Simulation summary

We ran HSE06 hybrid DFT on Ca10AlTi8TaSi10O50 (P-1) and found that its computed band gap is 4.54 eV.

We ran r2SCAN meta-GGA on Fe5NbZr4 (No. 123) and found that its formation enthalpy is -0.01 eV atom⁻¹.

We ran r2SCAN meta-GGA on HgMgAcH (No. 129) and found that its minimum Ac–H interatomic distance is 2.59 angstrom and its minimum Mg–Hg interatomic distance is 2.91 angstrom.

When Ag5Sb (No. 65) is calculated with r2SCAN meta-GGA, the ħω_p is 6.21 eV, the rms electron group velocity at EF is 10.2 ×10⁵ m/s, the resistivity–mean free path product (ρλ) is 13.6 ×10⁻¹⁶ Ω m², the min. plasma freq. is 5.81 eV, the maximum plasma frequency is 6.57 eV and the ρλ along the most favorable axis is 12.2 ×10⁻¹⁶ Ω m².

When ordered Zr0.75Ti0.25Ru (No. 47) is calculated with r2SCAN meta-GGA, the mean Bader atomic volume of zirconium is 12.8 Å^3, the mean Bader atomic volume of titanium is 9.9 Å^3 and the mean Bader atomic volume of ruthenium is 21.2 Å^3.

When Sn2RhSr (No. 63) is calculated with r2SCAN meta-GGA, the second-order elastic constant C11 is 131 GPa, the second-order elastic constant C12 is 37.4 GPa, the second-order elastic constant C13 is 70.5 GPa, the second-order elastic constant C22 is 73.4 GPa, the second-order elastic constant C23 is 33.1 GPa and the second-order elastic constant C33 is 104 GPa.

When iridium-193 Mössbauer spectra of SnInIrCa (No. 36) is calculated with r2SCAN meta-GGA, the δ(Ir) relative to metallic Ir is 0.03 mm/s.

When alpha-VTeO4 (P21/c) is calculated with r2SCAN+U+rVV10, the second-order elastic constant C44 is 57.0 GPa, the second-order elastic constant C55 is 38.1 GPa, the second-order elastic constant C66 is 30.9 GPa, the second-order elastic constant C15 is -0.9 GPa, the second-order elastic constant C25 is 4.3 GPa and the second-order elastic constant C35 is -4.8 GPa.

When Cs3CaCd2F9 (P-3m1) is calculated with r2SCAN meta-GGA, the valence-band separation Ev1 − Ev2 is 0.00 eV.

When Ta2MnTe4 (No. 12) is calculated with r2SCAN meta-GGA, the Mn 3d PDOS at EF (states/eV/Mn atom) is 0.10, the Ta 5d PDOS at EF (states/eV/Ta atom) is 0.64, the Te 5s PDOS at EF (states/eV/Te atom) is 0.006 and the Te 5p PDOS at EF (states/eV/Te atom) is 0.16.

We ran r2SCAN meta-GGA on Y5Cu4Au (P4/mmm) and found that its intensity reflection coefficient at 450 nm is 32 %, its intensity reflection coefficient at 550 nm is 37 %, its intensity reflection coefficient at 633 nm is 51 % and its intensity reflection coefficient at 650 nm is 56 %.

When Ba3CeTiS6 (R-3c) is calculated with HSE06 hybrid DFT, the computed band gap is 1.99 eV.

When UNaGeO5 (No. 15) is calculated with HSE06 hybrid DFT, the computed band gap is 3.91 eV.

When Al2YbS4 (No. 66) is calculated with HSE06 hybrid DFT, the computed band gap is 3.26 eV.

When GaZn7Cu5 (No. 44) is calculated with r2SCAN meta-GGA, the unscreened Drude plasma energy is 5.25 eV, the unscreened plasma energy (minimum over polarisation directions) is 4.75 eV, the ħω of the lowest plasmon is 12.72 eV, the quasi-static Q_LSPR (−ε1/ε2) at 633 nm is 1.1, the αs (opaque sample) is 21 % and the T_lum (film thickness 10 nm) is 15 %.

We ran r2SCAN meta-GGA on Sr2PtIn2 (C2/m) and found that its occupation n_5d per Pt atom is 9.2, its occupied Pt 5d band centre relative to EF is -3.02 eV, its occupation n_5s per In atom is 1.5, its occupied In 5s band centre relative to EF is -5.37 eV, its occupation n_5p per In atom is 2.5 and its occupied In 5p band centre relative to EF is -1.91 eV.